Task: estimate the r2SCAN result for BaZr4Ti22Tc24 (P4/mmm).
Answer: atomic volume 17 A^3/atom

Task: estimate the r2SCAN result for Ag2MgSiS4 (I-4).
Answer: atomic volume 22 A^3/atom

Q: What does r²SCAN+rVV10 give for La2IrGe3 (Fmmm)?
A: The atomic volume is 23 A^3/atom.

Task: estimate the r2SCAN result for AlHfSbO6 (P4_2nm).
Answer: atomic volume 11 A^3/atom